Simulation summary

PBE0-D3(BJ)//ωB97X-D3(BJ) gives the homogeneous gas-phase protolytic reaction between TaBr$_{3}$F$_{2}$ and HF producing TaBr$_{2}$F$_{3}$ and HBr (remark: the same calculation in ωB97M-V missed its lab check on transition metals' reaction enthalpies) an enthalpy of reaction at 298 K of -23.8 kJ/mol.
DFT-r2SCAN predicts that an O atom (bonded to 1 In and 2 Zn; 3.46 Å from the defect) at an O vacancy with one H 2.5 Å away (charge -1; as H on metal; the missing O was bonded to 3 In; the metals nearest to the vacant site are In at 1.9 Å, In at 2.2 Å, In at 2.4 Å, In at 2.5 Å and Ga at 3.6 Å) in In-Ga-Zn oxide (amorphous, 5:1:6 metal atomic ratio) (remark: such values missed their lab check; a learned potential made the glass; it may ionize in a larger cell; metals trap two of the electrons, and in HSE06 such forms are almost never as stable as charge +1; includes a lasting rearrangement of the glass; the sign means little, as η is near 1) has a ¹⁷O C_Q of -3.23 MHz and an EFG tensor asymmetry of 0.94.
ωB97M-V//r2SCAN+rVV10 predicts that the reaction Al* + 3 F* + Htfac(g) → Al vacancy + AlF2(tfac)(g) + HF(g) (tfac = trifluoroacetylacetonate) at a top Al atom (originally bonded to 6 F) on α-AlF3(01-12) at its sixfold site (1.92 nm² cell) (remark: r2SCAN+rVV10 missed its lab check on which materials etch) has an overall reaction energy per atom removed of 4.47 eV.
dielectric-dependent r2SCAN hybrid on r2SCAN geometries predicts that substitutional Cr on the Si site at the Si-core 30° Shockley partial in the basal plane of SiC (space group P6$_{3}$mc) (4H polytype, Burgers vector 1/3⟨1-100⟩, line along ⟨11-20⟩, glide plane (0001), core structure: glide set, with its core atoms paired along the line, one defect per 12.3 Å of line) (remark: the same calculation in r2SCAN missed its lab check in Si) has a binding energy to the dislocation in charge state 0 (positive = attractive) of 0.45 eV.
PBE0-D3(BJ)/SMD//B3LYP-D4 gives the aqueous hydrolysis by water of the Hf-O bond in the hafnium silicate cluster model Hf(OSiH$_{3}$)$_{2}$(OH)-OSiH$_{3}$ (3 further explicit waters, in pure water, hydrolysis) (remark: this method missed its lab check; the change with temperature is unreliable; the metal has fewer neighbors than in many solids, so may react far more easily than its film; the metal may hold too few waters; ωB97M-V's barriers on metals are below measured ones; forms with a further bridge, which can be much lower, were left out) a log10 of the reaction rate per bond in 1/s from the Eyring equation for pure water at 80 °C of 5.3 and a log10 of the reaction rate per bond in 1/s from the Eyring equation for pure water at 160 °C of 6.5.
DFT-r2SCAN gives the 9 O atoms (those within 4 Å of the defect) at an O vacancy (charge 0; the missing O was bonded to 4 In; nearest metals In at 1.9 Å, In at 1.9 Å, In at 2.3 Å, In at 2.4 Å and In at 3.8 Å) in amorphous indium-zinc oxide (5:1 In:Zn) (remark: not checked against measurements; a learned potential made the glass; it may ionize in a larger cell) a mean initial-state ΔE$_{B}$(O 1s) relative to the same atoms with no defect of 0.13 eV.
DFT-PBEsol predicts that randomly distributed substitutional Sn on Ta sites in Ta (space group Im-3m) (12.0 per 100 lattice sites) has a root mean square deviation (RMSD) of atomic positions from the lattice sites of 0.09 Å and a largest principal lattice strain in any cell vs. the perfect crystal at the same volume (±2 points) of 0.5 %.
HSE06 on r2SCAN geometries gives an O atom (bonded to 2 In and 1 Zn; 3.54 Å from the defect) at interstitial H (charge -1; as a hydroxyl; nearest metals Zn at 2.4 Å, In at 2.8 Å, In at 2.9 Å, In at 3.0 Å and In at 3.1 Å) in amorphous indium-zinc oxide (2:1 In:Zn) (remark: such values missed their lab check; a learned potential made the glass; metals trap two of the electrons, and in HSE06 such forms are almost never as stable as charge +1) a ¹⁷O C_Q of -3.51 MHz.
r2SCAN ΔSCF on r2SCAN+rVV10 geometries predicts that a C atom (bonded to 3 H and N; one of 6 alike) of intact adsorbed Al(NMe2)3 on bare α-Al2O3(0001) (coverage 0.73 per nm²) (remark: not checked against measurements; partly dissociated, with a bond stretched by over 18%) has an E$_{b}$(C 1s) − E$_{b}$(1s of C bonded to 3 H and N in gaseous Al(NMe2)3) of -0.46 eV, an initial-state part of the C 1s shift (relative to C bonded to 3 H and N in gaseous Al(NMe2)3) of 0.49 eV and a final-state (screening) part of the C 1s shift (relative to C bonded to 3 H and N in gaseous Al(NMe2)3) of -0.95 eV.
HSE06 ΔSCF on r2SCAN+rVV10 geometries predicts that a surface Hf atom (bonded to 6 O, and to F of the adsorbate; 1.9 Å below the adsorbate-free surface's top heavy atom; one of 2 alike) beside reacted NF3 (split into FNO (with O from the slab, with no bond to the surface) and 2 × F (on Hf)) on HfO$_{2}$(-111) (monoclinic, hydroxylated, 2.3 terminal OH + 2.3 bridging OH + 2.3 H$_{2}$O per nm²) (coverage 0.76 per nm²) (remark: its lab check passed, but had no case like this; its calibration, in a metal, may not carry over; other products may be lower; less sure for a transition metal in a compound) has a Hf 4f7/2 binding energy (referenced to the vacuum level of the adsorbate-free surface, calibrated to one measured line) of 20.98 eV.
DFT-PBEsol predicts that a manganese interstitial in zinc blende GaAs (charge +2, 5 unpaired electrons) has a diagonal element of the isotropic on-site force-constant matrix of Mn of 5.5 eV/Å².
DFT-r2SCAN gives one Cl atom replacing one O atom in amorphous In-Ga-Zn oxide (In:Ga:Zn atomic ratio 3:2:1) (Fermi level at the conduction band minimum, against ½Cl2 and ½O2) (remark: a learned potential made the glass; not checked against measurements) a std. dev. of formation energy over sites, q = +1 of 0.54 eV.
harmonic transition-state theory on r2SCAN+rVV10//rev-vdW-DF2 gives the reaction RhCl(PF3)2* → Rh(PF3)2* + Cl* on Rh(211) precovered with 7.3 CO per nm² (1.78 nm² cell) (remark: the same calculation in rev-vdW-DF2 missed its lab check on clean surfaces' barriers; the slab's lower magnetic state isn't used; may be too fast, as any rise to the separated fragments isn't counted) a common logarithm of the reaction probability per surface collision from the gas phase at 300 °C, layer blocking not included of 0.0.
HISS predicts that V_O near the interface of orthorhombic Hf$_{0.5}$Zr$_{0.5}$O$_{2}$ with its (100) face on amorphous Al$_{2}$O$_{3}$ (4.2 Å into the amorphous Al2O3 from interface 1, at a site bonded to 3 Al) (remark: one site in one model; a metastable level in HSE06; not converged with the cell's size; a lower structure may be missing; the same calculation in HSE06 missed its lab check) has an ε(+2/+1) above the valence band of orthorhombic-phase Hf$_{0.5}$Zr$_{0.5}$O$_{2}$ of 4.43 eV.
B2GP-PLYP-D3(BJ)//ωB97X-D3(BJ) predicts that the gas-phase dissociative electron attachment e⁻ + LaEt2(OH) → LaEt2 + OH⁻ (remark: not checked against measurements) has a thermochemical onset at 0 K of 3.62 eV.
DD-PBE0 on HSE06 geometries predicts that an oxygen monovacancy adjacent to an oxygen monovacancy in monoclinic Ga$_{2}$O$_{3}$ (charge +1, spin 1/2, on the O site with 3 Ga at a mean 1.91 Å and the O site with 3 Ga at a mean 1.87 Å, about C1 symmetry, nucleus: Ga with 5 O at 1.90 to 2.03 Å, 3.42 Å from the atom with the most spin) (remark: this charge is never the stable one; the isotropic part lacks core polarization) has a gallium-69 contact hyperfine constant of 44.6 MHz and an axial hyperfine coupling constant b of ⁶⁹Ga (with A∥ = a + 2b) of 4.81 MHz.